Computed values

formula; case; functional; remark; infrared intensity (per cell, field normal to the surface) [km/mol]
OH-terminated α-cristobalite SiO2(101) with 4.9 single Si-OH groups per nm²; band of the O-H stretch of OH bonded to Si (one mode per cell) at the reacting site after the step O-MoOCl3* + H2S → O-MoOCl2(SH)* + HCl (earlier: MoOCl4 binds at O-H and loses Cl as HCl), 1.6 nm² cell; rev-vdW-DF2; "not checked against measurements; the product may have lower forms"; 30